* YTi2In4 (space group I4/mmm): r2SCAN indium 5p occupation number per atom 2.3, normalized first moment of the occupied In 5p projected density of states about EF -2.91 eV
* Ag1 Al1 Ca1 Y1 (space group F-43m, No. 216): r2SCAN yttrium 4d occupation number per atom 2.2, normalized first moment of the occupied Y 4d projected density of states about EF -1.69 eV, silver 4d occupation number per atom 9.8, normalized first moment of the occupied Ag 4d projected density of states about EF -4.89 eV, aluminum 3p occupation number per atom 2.9, normalized first moment of the occupied Al 3p projected density of states about EF -1.37 eV
* Rb2NpBr4Cl2 (space group C2/m): r²SCAN+U rubidium 4p occupation number per atom 6.0, VBM-referenced center of mass of the occupied Rb 4p partial DOS -9.32 eV, neptunium 6d occupation number per atom 2.2, neptunium 5f occupation number per atom 3.8, VBM-referenced center of mass of the occupied Np 5f partial DOS -0.82 eV, bromine 4p occupation number per atom 5.4
* Ca1 Ge2 Ni1 O6 (space group P21/c, No. 14): r²SCAN+U oxygen 2p occupation number per atom 5.1, VBM-referenced center of mass of the occupied O 2p partial DOS -3.11 eV
* cubic perovskite SrTaO3 (space group Pm-3m, No. 221): r2SCAN tantalum 5d occupation number per atom 2.9, normalized first moment of the occupied Ta 5d projected density of states about EF -6.04 eV, oxygen 2p occupation number per atom 5.1, normalized first moment of the occupied O 2p projected density of states about EF -6.90 eV
* Bi2 Eu1 I1 O4 (space group P4/mmm, No. 123): r2SCAN bismuth 6p occupation number per atom 1.5, VBM-referenced center of mass of the occupied Bi 6p partial DOS -3.66 eV, oxygen 2p occupation number per atom 4.9, VBM-referenced center of mass of the occupied O 2p partial DOS -2.59 eV, iodine 5p occupation number per atom 5.5, VBM-referenced center of mass of the occupied I 5p partial DOS -1.42 eV
* Ge1 Mg2 Ru5 Si2 (space group P4/mbm, No. 127): r2SCAN ruthenium 4d occupation number per atom 7.6, normalized first moment of the occupied Ru 4d projected density of states about EF -2.34 eV, germanium 4s occupation number per atom 1.3, normalized first moment of the occupied Ge 4s projected density of states about EF -9.59 eV, germanium 4p occupation number per atom 2.8, normalized first moment of the occupied Ge 4p projected density of states about EF -4.00 eV
* Au4 In1 Pd1 Sr1 (space group I-4m2, No. 119): r2SCAN indium 5p occupation number per atom 2.4, normalized first moment of the occupied In 5p projected density of states about EF -3.79 eV